DFT results

tetragonal Nb4WGe3 [I4/mcm]
functional: PET-OMat-S (machine-learned potential)
remark: without LO-TO splitting
highest optical phonon frequency at Γ: 296 1/cm